Computed values

grain-boundary diffusion of Si along the (101̄2)[12̄10] symmetric tilt boundary of hcp Ru was studied in DFT-r2SCAN (remark: this method missed its lab check), where its energy penalty for substitutional occupancy by Si relative to its most stable state there equals 0.00 eV, its excess energy of the Si_Ru–V_Ru defect complex over the most favorable Si state there equals 1.21 eV and its energy of the Si interstitial/interstitialcy relative to the lowest-energy Si configuration there equals 2.83 eV. Si diffusion along the coincidence interface of Cu(111) with N-terminated WC-type TaN(0001) (matched at 4:3 surface cells, rotated by 30°, TaN strained by -0.6% and -0.6%) was studied in RPBE (remark: the same calculation in r2SCAN missed its lab check; an idealized interface), where its energy penalty for substitutional occupancy by Si relative to its most stable state there equals 0.00 eV and its excess energy of the Si_Cu–V_Cu defect complex over the most favorable Si state there equals 0.19 eV. Within DFT-PBEsol, Si diffusion along the coincidence interface of Rh(111) with Al-terminated α-Al2O3(0001) (matched at 3:1 surface cells, rotated by 30°, Al2O3 strained by -2.2% and -2.2%) (remark: the same calculation in r2SCAN missed its lab check; an idealized interface; the cell's two interfaces act on each other across the thin layer) is found to have an energy penalty for substitutional occupancy by Si relative to its most stable state there of 0.00 eV, an excess energy of the Si_Rh–V_Rh defect complex over the most favorable Si state there of 1.10 eV and an energy of the Si interstitial/interstitialcy relative to the lowest-energy Si configuration there of 0.32 eV.